Simulation summary

Sb2AsS2 in C2/m, No. 12 was studied in hybrid DFT (HSE06), where its theoretical least direct gap equals 0.84 eV. Within DFT (r2SCAN), ZrRhBi in F-43m, No. 216 is found to have a shear modulus of 57 GPa and a Young's modulus of 150 GPa. Within DFT (r2SCAN), a (11-1)-oriented monoclinic Cr5Te8 surface is found to have a work function of 5.14 eV. LaI4 in P-1, No. 2 was studied in DD-RSH-CAM, where its theoretical band gap by DD-RSH-CAM equals 2.68 eV. Rb3Hg4Bi2 in C2/m, No. 12 was studied in DFT (PBEsol), where its bulk modulus equals 18 GPa. CaAlO(BO3) in Ccc2, No. 37 was studied in DFT (r2SCAN), where its theoretical band gap equals 5.46 eV. Within AFQMC on cohesion (with the RPA's size correction), GeAs in R3m, No. 160 is found to have a cohesive energy by AFQMC of 3.524 eV per atom and a share of the cohesive energy that comes from correlation of 56 %. Within AFQMC on cohesion (with the RPA's size correction), BaB2S4 in Cc, No. 9 is found to have a cohesive energy by AFQMC of 4.90 eV per atom and a share of the cohesive energy that comes from correlation of 33 %. Within DFT (r2SCAN), the (112) surface of TiCoSi in Pnma is found to have a work function of 4.38 eV. Within DFT (r2SCAN), zinc-blende ZnSe in F-43m, No. 216 is found to have an energy of formation of -0.85 eV/atom. In the lab, ZnSe (F-43m) shows a formation enthalpy of -170.5 kJ/mol (α, 298.15 K, third-law evaluation, transpiration vapour pressure). Within hybrid DFT (HSE06), Sc2TeSe2 in C2/m is found to have a theoretical least direct gap of 1.30 eV. RbYTe2 in P6_3/mmc, No. 194 was studied in DFT (r2SCAN), where its energy of formation equals -1.66 eV/atom. Within the RPA on a reaction (on r2SCAN's orbitals), Ga2SiSe in I-42d, No. 122 is found to have an energy given off on taking up O2 by the RPA of 9.31 eV per molecule. a (10-1)-oriented Ti6ON5 surface in C2/m, No. 12 was studied in DFT (r2SCAN), where its work function equals 2.58 eV. Within r2SCAN+rVV10, Cd4TeSe3 in P-43m, No. 215 is found to have an energy of formation of -0.66 eV/atom. φ-Mn3Al10 was studied in PBEsol+DMFT at 600 K with a fixed double counting, where its magnetic ions' share of the states at the poorer edge of the gap by DMFT, taken as 0 if there is no gap or a wide band sets it equals 0.00 %. Within DFT (r2SCAN), a (11-20)-oriented NaGeN surface in P6_3mc, No. 186 is found to have a surface energy of 0.78 J/m2. Within DFT (r2SCAN), FeMoO4 in P-1, No. 2 is found to have a largest atomic moment of 3.45 μB, a magnetisation of 0.58 T and a lead of parallel spins over the best other order of 5 meV per magnetic atom. Within r2SCAN+rVV10, a (010)-oriented Ca5P8 surface in C2/m, No. 12 is found to have a surface energy of 0.85 J/m2. Within DFT (r2SCAN), Sr3CaO4 in Pm-3m, No. 221 is found to have a net moment of 0.00 μB/atom. Sm2Ru3Ge5 in Ibam, No. 72 was studied in r2SCAN+rVV10, where its shear modulus equals 79 GPa and its Young's modulus equals 201 GPa. Within DFT (r2SCAN), double perovskite Sr2AlTaO6 in Fm-3m is found to have a density of 6.74 g/cm³, an energy above competing phases of -55 meV/atom and a cohesive energy of 6.59 eV/atom. Within r2SCAN+rVV10, Ba3SnN in P6_3/mmc, No. 194 is found to have a net moment of 0.16 μB/atom. MgNi3H6 in R3 was studied in the RPA on a reaction (on r2SCAN's orbitals), where its energy to give off H2 by the RPA equals -0.48 eV per molecule.